Relaxed structures from a DFT study of randomly placed Ge atoms on Al sites in NiAl (Pm-3m); 6.1 per 100 lattice sites, or 12% of the Al sites

They can include metastable forms, forms that only their symmetry keeps from distorting, and reference structures, such as a clean host or a free molecule. Many lattices were held, and may come from another functional. Learned potentials proposed many of the starting structures, and made any amorphous part.

A periodic cell (93 Al, 13 Ge and 106 Ni atoms), relaxed in PBEsol with the lattice free:
212
Lattice="-0.0003 -11.5076 5.7188 2.8558 -5.7439 -11.4177 14.3217 2.8785 2.862" pbc="T T T"
Ge 4.28 -7.181 -9.989
Ni 2.865 -8.612 -8.574
Ni 5.708 -8.602 -8.577
Ni 5.709 -5.754 -8.57
Ni 2.857 -5.74 -8.581
Ni 8.599 -5.738 -8.559
Ni 11.451 -5.738 -8.554
Ni 2.865 -11.513 -8.54
Ni 17.169 -2.874 -8.527
Al 7.153 -4.312 -7.163
Ge 4.289 -12.928 -7.135
Al 4.294 -10.034 -7.136
Al 7.149 -10.049 -7.108
Al 10.01 -10.034 -7.136
Al 4.286 -7.176 -7.109
Al 7.155 -7.182 -7.133
Al 10.02 -7.176 -7.129
Al 12.881 -7.182 -7.12
Al 4.302 -4.297 -7.132
Al 10.012 -4.304 -7.126
Al 12.878 -4.307 -7.12
Al 15.711 -4.338 -7.125
Ni 2.855 -14.371 -5.699
Ni 5.714 -14.348 -5.71
Ni 2.877 -11.507 -5.726
Ni 5.718 -11.515 -5.706
Ni 8.585 -11.516 -5.699
Ni 11.432 -11.504 -5.712
Ni 2.857 -8.622 -5.707
Ni 5.719 -8.626 -5.705
Ni 8.586 -8.621 -5.707
Ni 11.449 -8.62 -5.701
Ni 14.307 -8.624 -5.691
Ni 14.312 -5.754 -5.692
Ni 2.858 -5.746 -5.709
Ni 5.725 -5.746 -5.708
Ni 8.58 -5.746 -5.7
Ni 11.452 -5.746 -5.695
Ni 2.863 -2.876 -5.714
Ni 5.763 -2.869 -5.666
Ni 8.546 -2.879 -5.655
Ni 11.451 -2.875 -5.698
Ni 14.327 -2.852 -5.712
Al 4.319 -15.782 -4.264
Al 7.157 -15.832 -4.285
Ge 7.156 -12.932 -4.273
Al 12.884 -12.926 -4.259
Al 4.288 -10.06 -4.274
Al 10.016 -10.056 -4.3
Al 12.876 -10.066 -4.268
Al 15.717 -10.058 -4.265
Al 7.151 -10.042 -4.272
Al 4.288 -7.191 -4.278
Al 7.154 -7.225 -4.274
Al 10.02 -7.189 -4.273
Al 12.879 -7.189 -4.267
Al 15.748 -7.18 -4.274
Ge 7.147 -4.379 -4.278
Al 1.427 -4.318 -4.273
Al 4.266 -4.314 -4.285
Al 10.049 -4.32 -4.275
Al 12.895 -4.306 -4.275
Al 15.747 -4.307 -4.273
Al 10.048 -1.433 -4.302
Al 12.88 -1.425 -4.276
Al 4.261 -12.93 -4.242
Al 10.046 -12.936 -4.239
Al 15.75 -1.434 -4.246
Ni 5.743 -14.356 -2.854
Ni 8.57 -14.371 -2.862
Ni 2.857 -8.626 -2.851
Ni 5.725 -5.753 -2.853
Ni 8.574 -5.751 -2.852
Ni 5.763 -2.874 -2.885
Ni 8.547 -2.888 -2.887
Ni 2.849 -14.386 -2.843
Ni 11.445 -14.382 -2.837
Ni 14.328 -14.358 -2.825
Ni 2.859 -11.497 -2.841
Ni 5.733 -11.513 -2.849
Ni 8.584 -11.498 -2.84
Ni 11.435 -11.483 -2.826
Ni 14.33 -11.515 -2.824
Ni 5.715 -8.63 -2.842
Ni 8.6 -8.637 -2.829
Ni 11.442 -8.636 -2.833
Ni 14.313 -8.618 -2.846
Ni 2.865 -5.751 -2.846
Ni 11.46 -5.751 -2.848
Ni 14.32 -5.746 -2.849
Ni 2.862 -2.88 -2.848
Ni 11.456 -2.871 -2.847
Ni 14.318 -2.872 -2.846
Al 1.425 -10.064 -1.453
Al 4.297 -4.302 -1.451
Al 1.421 -1.445 -1.454
Al 10.007 -12.979 -1.406
Al 4.292 -12.942 -1.403
Al 7.159 -12.939 -1.407
Al 12.851 -12.94 -1.41
Ge 15.751 -12.93 -1.408
Al 4.29 -10.075 -1.42
Al 7.124 -10.058 -1.414
Ge 10.02 -10.062 -1.424
Al 12.915 -10.061 -1.414
Al 15.749 -10.027 -1.411
Al 1.434 -7.183 -1.426
Al 4.287 -7.195 -1.444
Al 7.148 -7.187 -1.417
Al 10.025 -7.162 -1.42
Al 12.889 -7.185 -1.417
Al 15.752 -7.182 -1.426
Al 1.431 -4.32 -1.421
Al 7.148 -4.327 -1.388
Al 10.02 -4.343 -1.426
Al 12.892 -4.313 -1.421
Al 15.751 -4.307 -1.417
Ge 10.018 -1.508 -1.429
Al 4.291 -1.434 -1.435
Al 7.138 -1.445 -1.394
Al 12.912 -1.437 -1.419
Ni 2.842 -11.497 0.02
Ni 5.739 -11.512 0.028
Ni 8.604 -11.479 0.002
Ni 11.435 -11.485 -0.001
Ni 14.327 -11.516 0.007
Ni 2.848 -8.648 0.02
Ni 5.712 -8.624 0.015
Ni 8.608 -8.632 -0.008
Ni 11.451 -8.637 0.003
Ni 14.315 -8.622 0.013
Ni 8.593 -5.752 0.007
Ni 2.906 -5.744 0.039
Ni 5.677 -5.749 0.046
Ni 11.464 -5.75 0.01
Ni 14.319 -5.743 0.006
Ni 2.853 -2.856 0.008
Ni 5.727 -2.875 0.012
Ni 8.6 -2.881 0.003
Ni 11.445 -2.872 -0.004
Ni 14.318 -2.873 0.015
Ni 2.847 -0.02 0.014
Ni 5.731 0.002 -0.004
Ni 8.64 -0.002 -0.034
Ni 11.417 0.007 -0.028
Ni 14.311 -0.004 0.013
Al 1.425 -12.98 1.43
Al 4.265 -12.951 1.441
Ge 1.42 -10.075 1.431
Al 4.319 -10.101 1.444
Al 12.886 -10.069 1.443
Al 15.746 -10.063 1.442
Al 7.175 -10.034 1.443
Al 10.027 -10.049 1.449
Ge 4.287 -7.257 1.432
Al 1.402 -7.163 1.4
Al 7.186 -7.185 1.401
Al 10.034 -7.18 1.435
Al 12.887 -7.188 1.432
Al 1.397 -4.335 1.424
Al 7.189 -4.309 1.437
Al 10.029 -4.32 1.44
Al 12.89 -4.311 1.434
Ge 4.293 -4.245 1.431
Al 4.33 -1.402 1.43
Al 7.177 -1.427 1.433
Al 12.878 -1.431 1.431
Al 7.17 1.432 1.425
Al 12.881 1.437 1.429
Ge 7.176 -12.868 1.455
Al 10.025 -1.438 1.461
Al 10.027 1.45 1.462
Ni 2.895 -5.746 2.823
Ni 5.691 -5.75 2.822
Ni 2.841 -11.499 2.852
Ni 5.734 -11.512 2.865
Ni 8.641 -11.494 2.914
Ni 11.417 -11.502 2.909
Ni 14.309 -11.505 2.866
Ni 2.832 -8.649 2.866
Ni 5.742 -8.623 2.871
Ni 8.582 -8.599 2.889
Ni 11.46 -8.62 2.87
Ni 14.326 -8.616 2.874
Ni 8.579 -5.762 2.875
Ni 14.332 -5.759 2.87
Ni 11.467 -5.741 2.859
Ni 5.729 -2.873 2.855
Ni 8.598 -2.874 2.864
Ni 11.455 -2.878 2.862
Ni 14.307 -2.87 2.855
Ni 11.45 -0.003 2.862
Ni 14.32 0.008 2.867
Al 1.427 -10.102 4.326
Al 4.287 -10.08 4.296
Al 7.136 -10.088 4.301
Al 12.912 -10.066 4.297
Ge 10.031 -9.992 4.306
Al 4.292 -7.194 4.277
Ge 7.153 -7.174 4.287
Al 12.874 -7.177 4.293
Al 10.056 -7.145 4.296
Al 10.026 -4.307 4.293
Al 12.884 -4.309 4.294
Al 12.881 -1.449 4.296
Ni 5.733 -8.612 5.713
Ni 8.586 -8.609 5.714
Ni 11.461 -8.622 5.726
Ni 14.328 -8.62 5.71
Ni 11.461 -5.742 5.727
Ni 14.346 -5.745 5.731
Al 12.893 -7.192 7.129

A periodic cell (93 Al, 13 Ge and 106 Ni atoms), relaxed in PBEsol with the lattice free:
212
Lattice="-2.8591 5.7256 -11.4469 2.8598 -11.4439 -5.7199 -14.3636 -2.8812 0.0079" pbc="T T T"
Ni -0.006 -5.72 -17.16
Al -12.924 -7.17 -15.763
Al -7.18 -7.121 -15.786
Al -10.052 -7.159 -15.741
Al -4.311 -7.16 -15.728
Al -7.177 -4.278 -15.699
Al -4.305 -4.327 -15.698
Al -1.435 -4.284 -15.721
Ni -11.516 -8.582 -14.288
Ni -8.585 -8.597 -14.32
Ni -14.341 -5.755 -14.282
Ni -11.5 -5.753 -14.291
Ni -8.59 -5.742 -14.294
Ni -5.769 -5.746 -14.286
Ni -2.869 -5.733 -14.3
Ni 0.007 -5.703 -14.289
Ni -14.358 -2.876 -14.298
Ni -11.465 -2.854 -14.282
Ni -8.639 -2.85 -14.286
Ni -5.697 -2.822 -14.31
Ni -2.917 -2.817 -14.304
Al -12.927 -10.058 -12.866
Al -10.058 -10.028 -12.868
Ge -12.933 -7.169 -12.866
Al -10.045 -7.177 -12.908
Ge -7.178 -7.168 -12.868
Al -4.285 -7.167 -12.873
Al -1.432 -7.154 -12.871
Al -12.915 -4.283 -12.864
Al -10.048 -4.334 -12.863
Al -7.177 -4.27 -12.867
Al -4.317 -4.326 -12.865
Al -1.475 -4.285 -12.877
Al -15.797 -1.452 -12.871
Al -12.951 -1.465 -12.862
Al -7.172 -1.457 -12.873
Ge -10.053 -1.431 -12.865
Al -1.405 -1.428 -12.875
Ge -7.158 1.412 -12.891
Al -4.271 1.458 -12.881
Ge -4.298 -1.428 -12.808
Ni 0.009 -5.704 -11.458
Ni -8.609 0.011 -11.454
Ni -5.744 0.013 -11.453
Ni -14.341 2.833 -11.452
Ni -5.745 2.839 -11.452
Ni -11.494 -8.576 -11.44
Ni -8.621 -8.575 -11.433
Ni -5.756 -8.579 -11.448
Ni -2.878 -8.584 -11.44
Ni 0.002 -8.581 -11.447
Ni -14.355 -5.75 -11.45
Ni -11.491 -5.76 -11.44
Ni -8.61 -5.762 -11.437
Ni -5.759 -5.746 -11.447
Ni -2.877 -5.726 -11.439
Ni -14.362 -2.879 -11.433
Ni -11.469 -2.857 -11.449
Ni -8.627 -2.852 -11.449
Ni -5.738 -2.86 -11.437
Ni -2.882 -2.854 -11.441
Ni -14.352 -0.002 -11.445
Ni -11.478 0.001 -11.442
Ni -2.863 -0.003 -11.441
Ni -11.478 2.83 -11.441
Ni -8.603 2.831 -11.443
Ni -2.866 2.861 -11.44
Al -10.069 -10.055 -10.018
Al -12.93 -10.031 -10.011
Al -7.196 -10.027 -10.031
Al -4.32 -10.019 -10.038
Al -12.961 -7.166 -9.978
Ge -10.059 -7.163 -10.012
Al -7.149 -7.165 -9.972
Al -4.306 -7.165 -10
Al -1.437 -7.146 -10.022
Al -12.922 -4.304 -10.011
Al -10.051 -4.283 -10.014
Al -7.183 -4.296 -10.012
Al -4.315 -4.299 -10.01
Al -1.444 -4.289 -10.014
Al -10.047 -1.458 -9.981
Al -15.789 -1.447 -10.005
Al -12.924 -1.446 -10.005
Al -7.178 -1.435 -10.005
Al -4.309 -1.428 -9.979
Al -1.427 -1.433 -10.01
Al -15.799 1.413 -10.004
Al -12.95 1.423 -9.975
Ge -10.041 1.419 -10.016
Al -7.147 1.43 -9.978
Al -4.293 1.43 -10.005
Al -4.297 4.289 -10.011
Ni -11.499 -11.466 -8.583
Ni -8.637 -11.454 -8.572
Ni -11.483 -8.582 -8.593
Ni -8.654 -8.579 -8.592
Ni -2.869 -8.618 -8.556
Ni 0.007 -8.582 -8.588
Ni -11.477 -5.747 -8.595
Ni -8.634 -5.743 -8.595
Ni -5.744 -5.721 -8.578
Ni -2.879 -5.717 -8.587
Ni -0.001 -5.718 -8.587
Ni -14.356 -2.881 -8.578
Ni -11.492 -2.878 -8.578
Ni -8.609 -2.872 -8.576
Ni -5.753 -2.863 -8.579
Ni -2.871 -2.862 -8.581
Ni -0.002 -2.857 -8.578
Ni -14.357 -0.019 -8.574
Ni -11.473 0.003 -8.592
Ni -8.622 0.008 -8.589
Ni -5.743 -0.002 -8.574
Ni -2.862 -0.003 -8.579
Ni -8.639 2.856 -8.586
Ni -5.726 2.857 -8.577
Ni -2.861 2.856 -8.581
Ni -5.778 -11.421 -8.548
Ni -5.756 -8.628 -8.543
Al -12.927 -10.024 -7.151
Ge -7.273 -10.011 -7.155
Ge -4.313 -10.026 -7.155
Ge -1.364 -10.01 -7.157
Al 1.466 -10.015 -7.153
Al -4.317 -7.133 -7.154
Al -1.435 -7.125 -7.195
Al -12.921 -4.314 -7.151
Al -10.054 -4.303 -7.154
Al -4.312 -4.287 -7.153
Al -1.44 -4.281 -7.152
Al -12.919 -1.445 -7.154
Al -4.308 -1.434 -7.173
Al -1.43 -1.431 -7.151
Al -4.3 1.426 -7.152
Al -1.43 1.42 -7.151
Al -10.066 -12.895 -7.147
Al -10.108 -10.028 -7.143
Al -12.929 -7.17 -7.139
Al -10.066 -7.161 -7.114
Al -7.193 -7.131 -7.15
Al -7.183 -4.293 -7.147
Al -10.052 -1.448 -7.144
Al -7.184 -1.435 -7.149
Al -10.051 1.391 -7.119
Al -7.173 1.422 -7.144
Ni -5.77 -11.409 -5.751
Ni -5.771 -8.63 -5.753
Ni -2.862 -8.624 -5.755
Ni -11.502 -11.462 -5.707
Ni -8.629 -11.447 -5.718
Ni -2.871 -11.408 -5.749
Ni -0.006 -11.44 -5.71
Ni -11.501 -8.596 -5.702
Ni -8.63 -8.602 -5.714
Ni 0.001 -8.584 -5.722
Ni -11.492 -5.738 -5.711
Ni -8.624 -5.729 -5.717
Ni -5.752 -5.731 -5.722
Ni -2.87 -5.737 -5.723
Ni -0.007 -5.727 -5.718
Ni -14.352 -2.884 -5.722
Ni -11.493 -2.878 -5.723
Ni -8.618 -2.869 -5.717
Ni 0.009 -2.862 -5.723
Ni -5.735 -2.848 -5.7
Ni -2.884 -2.848 -5.707
Ni -14.354 -0.024 -5.722
Ni -11.493 -0.021 -5.715
Ni -8.615 -0.015 -5.712
Ni -5.735 -0.021 -5.702
Ni -2.878 -0.019 -5.709
Ge -1.443 -7.161 -4.36
Al -10.059 -10.025 -4.272
Al -12.933 -7.173 -4.274
Al -10.063 -7.167 -4.277
Al -7.193 -7.161 -4.317
Al -4.346 -7.181 -4.306
Al 1.461 -7.156 -4.284
Al -12.922 -4.311 -4.287
Al -10.056 -4.306 -4.315
Al -7.185 -4.298 -4.296
Al -4.309 -4.339 -4.315
Al -1.435 -4.265 -4.296
Al -12.922 -1.46 -4.285
Al -10.061 -1.442 -4.287
Al -7.214 -1.435 -4.273
Ge -4.306 -1.429 -4.29
Al -1.404 -1.429 -4.292
Al -1.422 1.429 -4.302
Al -4.297 1.46 -4.326
Al -7.195 -10.032 -4.247
Ni -2.837 -5.769 -2.867
Ni -0.041 -5.762 -2.865
Ni -14.359 -2.882 -2.857
Ni -8.641 -2.88 -2.852
Ni -5.711 -2.864 -2.87
Ni -2.901 -2.865 -2.863
Ni 0.001 -2.859 -2.862
Ni -2.874 -0.006 -2.873
Ni -11.488 -5.726 -2.838
Ni -8.628 -5.736 -2.836
Ni -5.753 -5.742 -2.848
Ni -11.477 -2.897 -2.841
Ni -5.716 0.011 -2.846
Al -7.179 -4.273 -1.465
Al -12.963 -4.312 -1.419
Ge -10.064 -4.314 -1.421
Al -7.181 -1.457 -1.436
Al -10.057 -1.444 -1.421
Al -4.305 -1.437 -1.392
Al -1.439 -1.432 -1.427

A periodic cell (93 Al, 13 Ge and 106 Ni atoms), relaxed in PBEsol with the lattice free:
212
Lattice="-0.0044 -5.716 11.4752 -8.5991 8.5837 5.7459 -11.4597 -8.5812 -2.8681" pbc="T T T"
Al -12.903 -7.19 -1.445
Al -10.063 -7.152 -1.396
Ni -5.686 -2.816 -0.075
Ni -11.486 -8.587 0.041
Ni -14.313 -5.73 0.024
Ni -11.476 -5.69 -0.01
Ni -8.572 -5.733 -0.012
Ni -8.59 -2.85 -0.006
Ge -12.829 -7.086 1.437
Al -9.987 -7.141 1.44
Al -10.018 -4.287 1.432
Al -7.152 -4.281 1.422
Al -4.302 -4.287 1.446
Al -15.764 -4.248 1.439
Al -12.901 -1.42 1.444
Al -10.035 -1.444 1.432
Al -4.289 -1.424 1.444
Al -1.438 -1.434 1.41
Al -4.302 1.42 1.421
Al -12.895 -4.246 1.476
Al -7.151 -1.433 1.46
Ni -11.483 -8.578 2.831
Ni -14.331 -5.746 2.838
Ni -8.583 -8.579 2.881
Ni -11.456 -5.715 2.88
Ni -8.589 -5.711 2.875
Ni -5.733 -5.72 2.859
Ni -17.199 -2.861 2.875
Ni -11.459 -2.857 2.879
Ni -8.595 -2.866 2.864
Ni -5.732 -2.867 2.867
Ni -14.334 -2.846 2.88
Ni -2.869 -2.838 2.912
Ni -17.205 0.033 2.875
Ni -14.343 0.006 2.889
Ni -11.455 -0.016 2.872
Ni -8.6 -0.012 2.868
Ni -5.706 -0.002 2.916
Ni -8.608 2.86 2.857
Ni -5.741 2.856 2.874
Ni -2.866 -0.011 2.973
Al -12.893 -9.995 4.318
Al -10.026 -10 4.3
Al -12.902 -7.153 4.324
Al -10.03 -7.149 4.303
Al -7.16 -7.142 4.311
Al -15.758 -4.297 4.303
Al -12.903 -4.291 4.31
Al -10.029 -4.287 4.309
Al -7.167 -4.294 4.308
Al -4.301 -4.337 4.281
Al -15.77 -1.456 4.303
Ge -4.37 -1.495 4.318
Ge -1.381 -1.491 4.306
Al -18.628 -1.422 4.315
Al -12.897 -1.437 4.311
Al -10.032 -1.436 4.308
Al -7.201 -1.442 4.317
Ge -15.763 1.422 4.305
Al -12.861 1.389 4.307
Al -10.029 1.423 4.309
Al -7.211 1.431 4.305
Ge -4.358 1.495 4.301
Ge -12.892 4.236 4.304
Al -9.994 4.289 4.342
Al -7.173 4.295 4.302
Ni -2.872 0.013 5.626
Ni -14.325 -8.579 5.749
Ni -11.466 -8.574 5.734
Ni -8.603 -8.573 5.741
Ni -14.33 -5.723 5.745
Ni -11.469 -5.715 5.74
Ni -8.604 -5.716 5.743
Ni -17.19 -2.861 5.736
Ni -14.332 -2.862 5.744
Ni -11.467 -2.859 5.745
Ni -8.602 -2.861 5.75
Ni -2.882 -2.839 5.721
Ni -17.166 0.022 5.729
Ni -14.347 0.004 5.731
Ni -11.461 -0.011 5.745
Ni -8.607 -0.001 5.746
Ni -5.717 0.006 5.716
Ni -14.338 2.845 5.719
Ni -11.474 2.873 5.735
Ni -5.738 2.859 5.738
Ni -11.498 5.72 5.7
Ni -11.431 -11.441 5.754
Ni -5.72 -5.71 5.765
Ni -5.726 -2.889 5.776
Ni -8.598 2.861 5.752
Ni -8.592 5.719 5.76
Al -12.9 -10.012 7.142
Al -4.327 -7.185 7.146
Al -10.027 -9.972 7.183
Al -15.756 -7.153 7.186
Al -7.169 -7.152 7.152
Al -12.899 -7.147 7.18
Al -10.045 -7.143 7.177
Al -15.761 -4.288 7.174
Al -12.902 -4.284 7.177
Al -10.038 -4.29 7.181
Al -7.201 -4.296 7.187
Ge -4.309 -4.283 7.177
Al -1.393 -4.234 7.161
Al -18.574 -1.418 7.171
Al -15.756 -1.427 7.18
Al -12.904 -1.425 7.174
Al -10.033 -1.43 7.176
Al -7.167 -1.423 7.178
Al -4.298 -1.381 7.193
Al -15.754 1.435 7.211
Al -12.899 1.428 7.175
Al -10.035 1.433 7.171
Al -7.165 1.428 7.176
Al -4.296 1.431 7.197
Al -10.043 4.298 7.186
Al -7.165 4.29 7.179
Ni -8.598 -11.461 8.605
Ni -11.471 -11.433 8.613
Ni -14.308 -8.598 8.636
Ni -11.49 -8.593 8.622
Ni -8.598 -8.554 8.615
Ni -17.188 -5.722 8.604
Ni -14.335 -5.712 8.611
Ni -11.478 -5.705 8.608
Ni -8.602 -5.729 8.624
Ni -5.73 -5.741 8.634
Ni -2.866 -5.67 8.564
Ni -17.187 -2.854 8.607
Ni -14.333 -2.85 8.612
Ni -11.471 -2.852 8.61
Ni -8.602 -2.855 8.614
Ni -5.724 -2.86 8.595
Ni -2.889 -2.854 8.575
Ni -20.042 -2.84 8.594
Ni -14.327 0.004 8.619
Ni -11.468 0.002 8.602
Ni -8.595 0.002 8.609
Ni -5.737 0.01 8.617
Ni -11.471 2.85 8.607
Ni -8.598 2.856 8.608
Ni -5.732 2.86 8.608
Ni -8.599 5.724 8.616
Ni -5.698 -8.548 8.68
Ge -12.901 -10.01 10.049
Al -10.008 -10.004 10.042
Al -7.192 -10.004 10.037
Al -12.906 -7.11 10.044
Al -10.079 -7.146 10.043
Ge -7.219 -7.139 10.041
Ge -4.218 -7.083 10.016
Al -18.613 -4.278 10.012
Al -15.766 -4.282 10.044
Al -12.9 -4.273 10.048
Al -10.037 -4.289 10.046
Al -7.171 -4.251 10.048
Al -1.463 -4.269 10.04
Al -10.033 -1.425 10.017
Al -10.038 1.43 10.02
Al -10.03 4.252 10.046
Al -7.162 4.286 10.039
Al -15.763 -7.14 10.05
Al -4.3 -4.236 10.074
Al -15.769 -1.429 10.055
Al -12.892 -1.419 10.05
Al -7.173 -1.416 10.051
Al -4.304 -1.418 10.052
Al -12.893 1.421 10.053
Al -7.173 1.428 10.05
Ni -5.732 -5.748 11.435
Ni -14.317 -8.574 11.465
Ni -11.492 -8.59 11.463
Ni -17.212 -5.704 11.499
Ni -14.331 -5.71 11.476
Ni -11.475 -5.719 11.481
Ni -8.59 -5.737 11.469
Ni -2.872 -5.713 11.472
Ni -17.213 -2.864 11.504
Ni -11.456 -2.852 11.489
Ni -8.609 -2.854 11.487
Ni -14.334 -2.847 11.478
Ni -5.744 -2.846 11.486
Ni -2.856 -2.835 11.514
Ni -14.343 0.001 11.477
Ni -11.419 -0.001 11.532
Ni -8.652 0.013 11.525
Ni -5.733 0.011 11.482
Ni -11.468 2.867 11.519
Ni -8.601 2.855 11.488
Al -15.766 -7.14 12.912
Ge -18.634 -4.276 12.924
Al -15.734 -4.282 12.887
Al -12.896 -4.29 12.916
Al -10.033 -4.331 12.91
Al -7.162 -4.303 12.909
Ge -10.036 -1.49 12.914
Al -15.765 -1.415 12.928
Al -12.939 -1.431 12.899
Al -7.149 -1.422 12.913
Al -4.33 -1.424 12.923
Al -7.138 1.439 12.916
Ge -10.027 1.501 12.931
Ni -20.047 -5.696 14.34
Ni -11.444 -0.015 14.338
Ni -8.65 0.006 14.3
Ni -5.738 0.011 14.349
Ni -14.337 -2.872 14.377
Ni -11.462 -2.847 14.353
Ni -8.58 2.891 14.36
Al -9.999 1.445 15.804
Al -7.171 1.404 15.785
